DFT results

Calculations on the aqueous cleavage of the Si-H bond of Si(SiH3)3-H (a cluster model of silicon) by water (helped by F⁻) (3 further explicit waters, etchant at 1 mol/L, associative path) with ωB97M-V/SMD//B3LYP-D4 (remark: this method missed its lab check; a lower path may exist) yield a zero-point energy contribution to the Gibbs free energy of activation at 25 °C of -1.4 kJ/mol and a thermal enthalpy term ΔH‡_therm of the Gibbs energy of activation at 25 °C of 0.3 kJ/mol.